{"formula": "Mn1 Pd1 Si2 Y1", "sg": "I-4m2", "case": "(100) surface plane, 6.0 Å film", "xc": "optB88-vdW", "magnetic moment [μB per atom]": 0.66}
{"formula": "Cu1 Nb2 Si2", "sg": "Immm", "case": "(100) surface plane, 7.3 Å film", "xc": "HSE06", "remark": "doubtful: it includes the strain energy of another functional's geometry", "surface energy γ [J m-2]": 2.52}
{"formula": "Sc2SbSe", "sg": "C2/m", "xc": "LDA", "DOS within ~0.4 eV of EF [states/eV per atom]": 0.469}
{"formula": "Hf2 N1 Zr1", "sg": "Pnna", "xc": "BEEF-vdW", "remark": "doubtful: it includes the strain energy of another functional's geometry", "formation energy [eV atom⁻¹]": -0.91}
{"formula": "IrPd2Te6", "sg": "P-31m", "case": "(10-10) surface, 6.2 Å film", "xc": "r2SCAN+SOC", "DOS within ~0.2 eV of EF [states/eV per atom]": 0.753}
{"formula": "Li2InGaS4", "sg": "I-4", "xc": "PBEsol+D3", "conduction-band effective mass [m0]": 0.31}
{"formula": "cadmium silicon phosphide", "sg": "I-42d", "case": "Ta_Cd, 1 in 10", "xc": "MACE-MPA-0+D3(BJ) (machine-learned potential)", "substitution energy E_sub [eV]": 1.15}
{"formula": "Mn1 Si2 V1 Y1", "sg": "I-4m2", "xc": "PET-OMat-S (machine-learned potential)", "formation energy [eV atom⁻¹]": -0.59}
{"formula": "Fe3 Mn1 Pd1 Pt1", "sg": "Pmm2", "case": "(110) surface plane, 8.5 Å film", "xc": "HSE06", "DOS within ~0.2 eV of EF [states/eV per atom]": 0.349, "spin polarization near the Fermi level [%]": -35.06, "largest atomic spin magnetic moment [μB]": 4.277}
{"formula": "Cl1 H2 La1", "sg": "R-3m", "xc": "rVV10", "calculated electronic band gap [eV]": 2.30}
{"formula": "P2 Pt2 Sr1 Y1", "sg": "P-3m1", "case": "(11-20) surface plane, 8.2 Å film", "xc": "r2SCAN", "average nearest-neighbour interatomic distance [angstrom]": 2.547, "slab thickness between the outermost nuclei [angstrom]": 6.380, "closest atom–atom distance [angstrom]": 2.313}
{"formula": "Fe13 Ge3", "sg": "Pm-3m", "case": "Ru_Ge, 1 in 6", "xc": "r2SCAN+rVV10", "DOS within ~0.4 eV of EF [states/eV per atom]": 0.594, "spin polarization near the Fermi level [%]": -33.89, "M_tot per cell [μB]": 68.78, "largest atomic spin magnetic moment [μB]": 2.879}
{"formula": "Ag8 In3", "sg": "C2/m", "case": "(110) surface plane, 3.7 Å film", "xc": "PBEsol", "surface energy γ [J m-2]": 0.99}
{"formula": "La3Rh2In3", "sg": "P31m", "case": "Cd substituting for In, 1 in 9", "xc": "rev-vdW-DF2", "DOS within ~0.4 eV of EF [states/eV per atom]": 0.718}
{"formula": "O1 S1 Y1", "sg": "Cmce", "xc": "HSE06", "calculated widest gap in the density of states around EF [eV]": 2.243, "calculated energy gap between occupied and unoccupied states [eV]": 2.243}
{"formula": "Ca2 Pt2 Sn1", "sg": "Immm", "case": "(100) surface plane, 8.9 Å film", "xc": "HSE06", "remark": "doubtful: it includes the strain energy of another functional's geometry", "surface energy γ [J m-2]": 1.00}
{"formula": "Al2 In1 N6 Sc3", "sg": "Pmmm", "case": "B_Al, 1 in 8", "xc": "PBEsol", "substitution energy E_sub [eV]": 2.88}
{"formula": "Al2 Zr3", "sg": "P4₂/mnm", "case": "(100) surface plane, 11.4 Å film", "xc": "vdW-DF2", "remark": "doubtful: it includes the strain energy of another functional's geometry", "surface energy γ [J m-2]": 1.62}
{"formula": "Ca2 Pd3", "sg": "Cmce", "case": "(110) surface plane, 4.7 Å film", "xc": "HSE06", "remark": "doubtful: it includes the strain energy of another functional's geometry", "surface energy γ [J m-2]": 1.05}
{"formula": "Co2 Ge3", "sg": "C2/c", "case": "(010) surface plane, 9.9 Å film", "xc": "HSE06", "calculated electronic band gap [eV]": 0.00}
{"formula": "orthorhombic lanthanum indate", "case": "Ca_La, 1 in 8", "xc": "HSE06", "remark": "doubtful: it includes the strain energy of another functional's geometry", "substitution energy E_sub [eV]": 4.74}
{"formula": "Ni6 Pd3 Pt1", "sg": "Pm", "xc": "HISS", "remark": "doubtful: it includes the strain energy of another functional's geometry", "mixing energy relative to Pt₂Ni₃ and Pd₂Ni₃ in the Pm structure [meV atom⁻¹]": 7.829}
{"formula": "LaY2In3Te6", "sg": "C2/m", "case": "Cl substituting for Te (site 2 of 2), 1 in 18", "xc": "TM", "calculated widest gap in the density of states around EF [eV]": 0.340, "calculated energy gap between occupied and unoccupied states [eV]": 0.000}
{"formula": "Hf1 N6 Nb1 Ti4", "sg": "P3m1", "case": "Hf_Ti[0] (site 1 of 4), 48-atom cell, from the pure elements", "xc": "r2SCAN", "remark": "doubtful", "defect formation enthalpy ΔHf [eV]": 0.26}
{"formula": "In1 Se6 Tl1 Zn3", "sg": "R3", "xc": "PET-OMat-S+D3(BJ) (machine-learned potential)", "formation energy [eV atom⁻¹]": -0.50}
{"formula": "Ag2 Cu7", "sg": "P-31m", "case": "(11-20) surface plane, 9.1 Å film", "xc": "PBEsol", "surface energy γ [J m-2]": 1.52}
{"formula": "Bi3 Se4", "sg": "R-3m", "case": "P_Se (6-fold site), 1 in 16", "xc": "LDA", "substitution energy E_sub [eV]": 0.48}
{"formula": "Cu2 Fe1 Se4 Si1", "sg": "Fmm2", "case": "Va_Si[0], 32-atom cell, from the pure elements", "xc": "PBEsol", "defect formation enthalpy ΔHf [eV]": 1.74}
{"formula": "Cu2 Ga1 Ru1 Sc4", "sg": "R-3m", "case": "Va_Ga[0], 32-atom cell, from the pure elements", "xc": "r2SCAN+SOC", "defect formation enthalpy ΔHf [eV]": 2.17}
{"formula": "Bi3 Pd12 Zr1", "sg": "P4/mmm", "case": "Va_Bi[0] (site 2 of 2), 32-atom cell, from the pure elements", "xc": "PBEsol", "defect formation enthalpy ΔHf [eV]": 1.75}
{"formula": "Be1 S2 Zn1", "sg": "Cm", "xc": "PET-OMat-S (machine-learned potential)", "formation energy [eV atom⁻¹]": -0.92}
{"formula": "N7 Sc6 Y1", "sg": "Immm", "case": "S_N (site 4 of 4), 1 in 14", "xc": "r2SCAN", "substitution energy E_sub [eV]": 0.70}